Calculated properties

IrZn2Al (I4/mmm) | r²SCAN | plasma frequency: 6.00 eV | rms Fermi velocity: 9.22 ×10⁵ m/s | resistivity times mean free path: 12.8 ×10⁻¹⁶ Ω m² | lowest plasma frequency: 4.47 eV | highest plasma frequency: 6.63 eV | resistivity times mean free path along best axis: 10.9 ×10⁻¹⁶ Ω m²
triclinic NaB$_{3}$S$_{5}$ (No. 1) | r²SCAN | energy above hull: 28 meV/atom | cohesive energy: 4.50 eV/atom | density: 2.06 g/cm³
tetragonal YMg$_{4}$Pt$_{15}$ (No. 123) | r²SCAN | interband ε2 (3 eV): 14 | interband ε2 (5 eV): 6.1
monoclinic BaNiP (No. 14) | r²SCAN | energy of formation: -1.02 eV/atom